DFT results

## Co4LiGaGe2 (space group #123)
r2SCAN results
density of electronic states g(E) within roughly 0.2 eV on either side of the Fermi level: 0.569 states/eV per atom

## Sr2IrO4 (space group #139)
r²SCAN+D3(BJ) results
remark: doubtful: the cells may be in different spin or electronic states, so their differences needn't come from the stated change
density of electronic states g(E) within roughly 0.2 eV on either side of the Fermi level: 0.316 states/eV per atom

## RuRh2Al3 (space group P4/mmm)
optPBE-vdW results
remark: doubtful
density of electronic states g(E) within roughly 0.2 eV on either side of the Fermi level: 0.293 states/eV per atom

## ordered In0.5Ga0.5As0.5Sb0.5 (space group #123)
LDA results
density of electronic states g(E) within roughly 0.2 eV on either side of the Fermi level: 0.528 states/eV per atom
mean Fermi speed: 8.556 10⁵ m/s

## Sc4RuCo (space group #97), at 6 GPa
r2SCAN results
density of electronic states g(E) within roughly 0.2 eV on either side of the Fermi level: 0.897 states/eV per atom

## Rh2CoGe (space group #139)
MVS results
density of electronic states g(E) within roughly 0.2 eV on either side of the Fermi level: 0.913 states/eV per atom
mean Fermi speed: 2.815 10⁵ m/s
spin polarization ratio near the Fermi energy: -67.22 %
largest atomic spin magnetic moment: 2.045 μ_B

## Mn5Fe2Pt3 (space group P4/mmm), on the lattice of Mn5Fe2Ni3
OFR2 results
density of electronic states g(E) within roughly 0.2 eV on either side of the Fermi level: 0.864 states/eV per atom
spin polarization ratio near the Fermi energy: 8.94 %
largest atomic spin magnetic moment: 3.631 μ_B

## CaAgAs (space group #187)
LDA results
density of electronic states g(E) within roughly 0.2 eV on either side of the Fermi level: 0.281 states/eV per atom
mean Fermi speed: 4.282 10⁵ m/s
ΔE (vs. P63mc phase): 78.18 meV atom⁻¹

## EuAg2Si2 (space group #139), -0.8% biaxial strain in the (110) plane
r2SCAN results
density of electronic states g(E) within roughly 0.2 eV on either side of the Fermi level: 0.969 states/eV per atom
spin polarization ratio near the Fermi energy: 73.11 %
largest atomic spin magnetic moment: 6.406 μ_B

## YFe2C2 (space group #139)
r2SCAN results
density of electronic states g(E) within roughly 0.2 eV on either side of the Fermi level: 0.487 states/eV per atom
Hill shear modulus: 94.22 GPa
aggregate Young's modulus Y (VRH): 240.1 GPa
C11: 351.8 GPa
C12: 94.52 GPa
C13: 119.5 GPa

## Ag2Zn5Al (space group #139), started as I4/mmm
WC results
density of electronic states g(E) within roughly 0.2 eV on either side of the Fermi level: 0.311 states/eV per atom

## Ti3Nb2C4 (space group #12), -1.2% biaxial strain in the (010) plane
r2SCAN results
density of electronic states g(E) within roughly 0.2 eV on either side of the Fermi level: 0.334 states/eV per atom
strain energy: 5.765 meV atom⁻¹
direction-averaged in-plane stress σ_ip (positive for tension): -6.541 GPa

## Nb3WAl2C2 (space group #156)
PBEsol results
density of electronic states g(E) within roughly 0.2 eV on either side of the Fermi level: 0.367 states/eV per atom
Hill shear modulus: 125.2 GPa
aggregate Young's modulus Y (VRH): 308.6 GPa
C11: 339.9 GPa
C12: 89.34 GPa
C13: 140.0 GPa

## Co2AlSn2 (space group #164), +2% biaxial strain in the (10-10) plane
WC results
density of electronic states g(E) within roughly 0.2 eV on either side of the Fermi level: 0.376 states/eV per atom

## GeSb2S4 (space group #166)
revTPSS results
density of electronic states g(E) within roughly 0.2 eV on either side of the Fermi level: 0.368 states/eV per atom

## YRuPO (space group P4/nmm), +1% biaxial strain in the (001) plane, other dimensions held
r²SCAN+SOC results
density of electronic states g(E) within roughly 0.2 eV on either side of the Fermi level: 0.279 states/eV per atom